## Co (P63/mmc), Pd on Co's site at the basal ⟨a⟩ edge dislocation, Burgers vector 1/3⟨11-20⟩, line along ⟨1-100⟩, glide plane (0001), one defect per 8.7 Å of line
RPBE results
shortest bond length of Pd at the dislocation core: 2.53 Å
Löwdin charge on Pd at the dislocation core: -0.02 e
Hirshfeld magnetic moment of Pd at the dislocation core: 0.27 Bohr magnetons
distance from the dislocation core center to the most stable site: 4.3 Å
excess Voronoi volume of the lowest-energy site, evaluated in the undecorated dislocation core: 6.7 %

## aluminum (Al) (Fm-3m), substitutional Pd on the Al site at the 1/2⟨110⟩ edge dislocation, slip vector 1/2⟨110⟩ on (111), line sense along ⟨112⟩, one defect per 9.8 Å of dislocation length
PBEsol results
shortest bond length of Pd at the dislocation core: 2.62 Å
Löwdin charge on Pd at the dislocation core: 0.50 e
distance from the dislocation core center to the most stable site: 3.6 Å
excess Voronoi volume of the lowest-energy site, evaluated in the undecorated dislocation core: -2.0 %